Calculated properties

amorphous InGaZnO4, O atom (bonded to 2 In and 2 Zn; to 2 In and 1 Zn without the defect; 3.00 Å from the defect) at interstitial H (charge -1; as H on metal; nearest metals In at 1.9 Å, Zn at 2.1 Å, Ga at 2.1 Å, Zn at 2.3 Å and In at 3.1 Å) / DFT-r2SCAN (remark: not checked against measurements; a learned potential made the glass; usually not the lowest form at this charge; without the cell's charged background, about 0.2 eV higher per unit of positive charge; with the core hole its sign may differ) / initial-state oxygen 1s core-electron binding energy minus its mean value in the film without defects -0.38 eV / initial-state ΔBE(O 1s) vs. the same atom without the defect -0.05 eV